Formula & measured & Method & Remark & φ$_{Bn}$ [eV] & φ$_{Bp}$ [eV] \\
\hline
Yb$_{3}$Si$_{5}$(10$\bar{1}$0)/La$_{2}$O$_{2}$S(0001) contact & - & r²SCAN+rVV10 with HSE06 band edges & this method failed a lab check: a barrier's change between two metals on one substrate & 1.22 & 2.86 \\
TaN(10$\bar{1}$1) (P$\bar{6}$2m)/NaNO$_{3}$(10$\bar{1}$1) contact & - & r²SCAN+rVV10 with HSE06 band edges & this method failed a lab check: a barrier's change between two metals on one substrate & 1.82 & 3.31 \\
NbSi2 on GaSb(110) & - & r²SCAN with HSE06 band edges & this method failed a lab check: a barrier's change between two contacts on one III–V crystal; this method failed a lab check: a barrier's change between two nitrides or other such compounds on Si or Ge & 0.421 & 0.116 \\
C2/c Ta6S(10-1) on P21 HfZrO4(001) [ferroelectric hafnia (100)] & - & r²SCAN+rVV10 with HSE06 band edges & this method failed a lab check: a barrier's change between two metals on one substrate & 1.49 & 4.23 \\
I4/mmm MoSi2(101) on I-43d Bi4Si3O12(110), fit 2 & - & r²SCAN+rVV10 with HSE06 band edges & this method failed a lab check: a barrier's change between two metals on one substrate & 2.01 & 2.82 \\
Fm-3m TiC(100) on I-4 ZnGa2Te4(100) & - & r²SCAN+rVV10 with HSE06 band edges & this method failed a lab check: a barrier's change between two metals on one substrate & 0.198 & 1.34 \\
Al(100)/monoclinic HfO$_{2}$(111) contact & Al on HfO2: Schottky barrier for electrons = 2.3 eV (film, zero-field, Al/HfO2/SiO2/Si stack, internal photoemission) & r²SCAN+rVV10 with HSE06 band edges & this method failed a lab check: a barrier's change between two metals on one substrate & 1.15 & 4.51 \\
ML GaS/IrO$_{2}$(110) & - & r²SCAN+rVV10 with HSE06 band edges & this method failed a lab check: a barrier's change between two contacts, against spectra & 2.10 & 1.17 \\